Simulation summary

Gd3Mg [I4/mmm]; DFT-PBE; bulk modulus B_0 34 GPa
Cs2ScIO6 [#225]; r2SCAN+rVV10; ΔE_f -1.66 eV per atom
Ra2SrMoO6 (radium strontium molybdenum oxide) [#186]; DFT (r2SCAN); average volume per atom 17.8 Å³ per atom
Cs3NbTe4 (cesium niobium telluride) [#114]; DFT (r2SCAN); computed band gap 1.65 eV
MgNiFeO4 (magnesium nickel iron oxide) [#74]; r2SCAN+U; maximum local magnetic moment 3.92 Bohr magnetons; saturation magnetic polarisation J_s 0.95 T; modulus of the electron spin polarization P(E_F) 100 %; energy gain of the FM state over the most stable alternative spin configuration 10 meV per magnetic atom
Ti-Ni-In compound Ti2Ni2In [#136]; DFT (r2SCAN); average volume per atom 14.7 Å³ per atom
KScW2O8 [P-3m1]; DFT (r2SCAN); modulus of rigidity 20.7 GPa; elastic modulus 53 GPa
V-Fe-Co compound VFeCo2 [#123]; DFT (r2SCAN); crystal density 7.95 g/cm³; energy above the convex hull of competing phases 16 meV atom⁻¹; cohesive energy per atom 4.87 eV per atom; DOS at E_F 0.41 per eV per atom